{"formula": "the gas-phase dissociative electron attachment e⁻ + RuCl(OH) → Ru(OH) + Cl⁻", "xc": "PBE0-D3(BJ)//ωB97X-D3(BJ)", "remark": "not checked against measurements", "0 K thermochemical threshold energy [eV]": 0.72}
{"formula": "gas-phase dissociative ionization e⁻ + SiPhCl2 → SiPhCl + Cl⁺ + 2 e⁻", "xc": "r²SCAN-D4//ωB97X-D3(BJ)", "remark": "not checked against measurements", "0 K thermochemical threshold energy [eV]": 16.58}
{"formula": "electron-attachment-induced cleavage of vapor-phase YH2(OH) into neutral YH(OH) and the atomic hydrogen anion", "xc": "CCSD(T)//ωB97X-D3(BJ)", "remark": "not checked against measurements", "0 K thermochemical threshold energy [eV]": 2.31}
{"formula": "gas-phase dissociative electron attachment e⁻ + NEtMe → NEt⁻ + CH3", "case": "parent molecule: ethylmethylaminyl radical", "xc": "B2GP-PLYP-D3(BJ)//ωB97X-D3(BJ)", "remark": "not checked against measurements", "0 K thermochemical threshold energy [eV]": 2.84}
{"formula": "reaction Rh(C2H4)(g) + e⁻ → Rh(g) + C2H4⁺(g) + 2e⁻", "xc": "r²SCAN-D4//ωB97X-D3(BJ)", "remark": "not checked against measurements; a ground state's spin is unsure; an atom's spin-orbit lowering may be too small", "0 K thermochemical threshold energy [eV]": 12.08}
{"formula": "gas-phase dissociative ionization e⁻ + RhMe(CO)3 → Rh(CO)3 + CH3⁺ + 2 e⁻", "xc": "CCSD(T)//ωB97X-D3(BJ)", "remark": "not checked against measurements", "0 K thermochemical threshold energy [eV]": 12.29}
{"formula": "gas-phase dissociative electron attachment e⁻ + AlCpCl → AlCp + Cl⁻", "xc": "PBE0-D3(BJ)//ωB97X-D3(BJ)", "remark": "not checked against measurements", "0 K thermochemical threshold energy [eV]": -0.64}
{"formula": "gas-phase dissociative ionization e⁻ + AsH2(SMe) → AsH2 + SMe⁺ + 2 e⁻", "xc": "CCSD(T)//ωB97X-D3(BJ)", "remark": "not checked against measurements", "0 K thermochemical threshold energy [eV]": 11.63}
{"formula": "the gas-phase ion-pair formation e⁻ + HCOOH → HOCH⁺ + O⁻ + e⁻", "case": "parent molecule: formic acid", "xc": "PBE0-D3(BJ)//ωB97X-D3(BJ)", "remark": "not checked against measurements", "0 K thermochemical threshold energy [eV]": 14.95}
{"formula": "gas-phase dissociative ionization e⁻ + ZrCl(OMe)3 → ZrCl(OMe)2 + OCH3⁺ (rearranged) + 2 e⁻", "xc": "PBE0-D3(BJ)//ωB97X-D3(BJ)", "remark": "not checked against measurements", "0 K thermochemical threshold energy [eV]": 12.06}
{"formula": "gas-phase dissociative electron attachment e⁻ + Si(nBu)Cl3 → SiCl3⁻ + nBu", "xc": "PBE0-D3(BJ)//ωB97X-D3(BJ)", "remark": "not checked against measurements", "0 K thermochemical threshold energy [eV]": 0.95}
{"formula": "reaction Si2Cl6(g) + e⁻ → SiCl3⁺(g) + SiCl3(g) + 2e⁻", "xc": "ωB97M-V//ωB97X-D3(BJ)", "remark": "not checked against measurements", "0 K thermochemical threshold energy [eV]": 11.11}
{"formula": "the gas-phase dissociative ionization e⁻ + IrH(CO)3 → Ir(CO)3 + H⁺ + 2 e⁻", "xc": "r²SCAN-D4//ωB97X-D3(BJ)", "remark": "not checked against measurements", "0 K thermochemical threshold energy [eV]": 16.85}
{"formula": "reaction AlCl(NH3)(g) + e⁻ → Al(NH3)⁺(g) + Cl(g) + 2e⁻", "xc": "r²SCAN-D4//ωB97X-D3(BJ)", "remark": "not checked against measurements", "0 K thermochemical threshold energy [eV]": 10.22}
{"formula": "gas-phase dissociative electron attachment e⁻ + GeH2Et2 → GeH2Et + C2H5⁻", "xc": "r²SCAN-D4//ωB97X-D3(BJ)", "remark": "not checked against measurements", "0 K thermochemical threshold energy [eV]": 3.34}
{"formula": "ionizing collision of an electron with a free SbO2F molecule producing SbOF + O⁺ + 2e", "xc": "ωB97M-V//ωB97X-D3(BJ)", "remark": "not checked against measurements", "0 K thermochemical threshold energy [eV]": 15.70}
{"formula": "gas-phase dissociative ionization e⁻ + RhCp(PH3) → RhCp + PH3⁺ + 2 e⁻", "xc": "PBE0-D3(BJ)//ωB97X-D3(BJ)", "remark": "not checked against measurements; a ground state's spin is unsure", "0 K thermochemical threshold energy [eV]": 11.33}
{"formula": "reaction MoCl4I(g) + e⁻ → MoCl3I⁺(g) + Cl(g) + 2e⁻", "xc": "PBE0-D3(BJ)//ωB97X-D3(BJ)", "remark": "not checked against measurements", "0 K thermochemical threshold energy [eV]": 10.41}
{"formula": "gas-phase ion-pair formation e⁻ + B(CH2tBu)Cl2 → BCl2⁻ + CH2tBu⁺ (rearranged) + e⁻", "xc": "ωB97M-V//ωB97X-D3(BJ)", "remark": "not checked against measurements", "0 K thermochemical threshold energy [eV]": 9.43}
{"formula": "O2⁻ formation by electron attachment to gas-phase O3 with loss of a neutral oxygen atom", "case": "parent molecule: ozone", "xc": "CCSD(T)//ωB97X-D3(BJ)", "remark": "not checked against measurements", "0 K thermochemical threshold energy [eV]": 0.30}
{"formula": "gas-phase dissociative ionization e⁻ + GaMe3(OMe2) → GaMe3 + Me2O⁺ + 2 e⁻", "xc": "PBE0-D3(BJ)//ωB97X-D3(BJ)", "remark": "not checked against measurements", "0 K thermochemical threshold energy [eV]": 10.06}
{"formula": "gas-phase dissociative ionization e⁻ + Mo(NtBu)2Br2 → Mo(NtBu)Br2⁺ + NtBu + 2 e⁻", "xc": "B2GP-PLYP-D3(BJ)//ωB97X-D3(BJ)", "remark": "not checked against measurements; the double hybrid and the other functionals disagree", "0 K thermochemical threshold energy [eV]": 12.72}
{"formula": "gas-phase dissociative ionization e⁻ + SbHMe → SbMe⁺ + H + 2 e⁻", "xc": "r²SCAN-D4//ωB97X-D3(BJ)", "remark": "not checked against measurements", "0 K thermochemical threshold energy [eV]": 10.67}
{"formula": "gas-phase dissociative ionization e⁻ + SnH2(NCMe) → SnH2⁺ (as loosely held pieces) + MeCN + 2 e⁻", "case": "NCMe: acetonitrile", "xc": "r²SCAN-D4//ωB97X-D3(BJ)", "remark": "not checked against measurements", "0 K thermochemical threshold energy [eV]": 8.50}